crystal & system & method & remark & quadrupole coupling C_Q of ¹⁷O [MHz] & field-gradient asymmetry η \\
\hline
low-density non-crystalline InGaZnO4 (mass density 4.75 g/cm³) & O atom (bonded to 1 In and 2 Ga; 3.31 Å from the defect) at an O vacancy (charge 0; the missing O was bonded to 2 In and 1 Ga; nearest metals In at 1.5 Å, Ga at 1.9 Å, Zn at 3.0 Å, In at 3.1 Å and Ga at 3.4 Å) & DFT (r2SCAN) & such values missed their lab check; a learned potential made the glass; includes a lasting rearrangement of the glass & 5.17 & 0.52 \\